HfTiIr2Co2Zn2 (P-4m2), neutral Co vacancy, 32-atom cell by r2SCAN+rVV10 => electronic density of states near the Fermi level (within about 0.4 eV) 0.374 states/eV per atom
Al2 O1 Ti6 (P-3m1), (0001) surface, 13.9 Å film by vdW-DF-C09 => work function φ 4.14 eV
Ge5 S1 Se5 (Cm) by r²SCAN => electronic density of states near the Fermi level (within about 0.4 eV) 0.359 states/eV per atom
Fe11 Si1 (Cmmm), (010) surface, 5.9 Å film by HSE06 => work function φ 4.83 eV
Mg3Y3PtPd2 (P-62m), (10-10) surface, 19.0 Å film by LDA => calculated bandgap energy 0.00 eV
K3 O9 Pb1 Ta2 (P-3m1) by HSE12 => electronic density of states near the Fermi level (within about 0.4 eV) 0.358 states/eV per atom
O9 Sc2 Y4 (P21/c) by PBEsol => heat of formation -3.52 eV per atom
FePdSb4 (P21/c), (001) surface, 6.4 Å film by PBEsol => calculated bandgap energy 0.00 eV